Computed values

HSE06 hybrid DFT run on rhombohedral Cd3ZnSTe3 (space group R3m), biaxially strained by +3% in the (11-20) plane, cell otherwise fixed finished: calculated band gap = 0.93 eV
r2SCAN meta-GGA run on HfSnTe4 (space group P-1) finished: density of states within about 0.4 eV of the Fermi energy = 0.391 states/eV per atom
r2SCAN meta-GGA run on orthorhombic ordered In0.6Ga0.4As (space group Imm2), in the In3Ga2P5 lattice finished: ⟨d_NN⟩ = 2.427 Å, average As-site bond length (4 nearest neighbors) = 2.481 Å
DFT (PBEsol) run on trigonal Be3Zn5S8 (space group P3m1) finished: average volume per atom = 17.3 Å³ per atom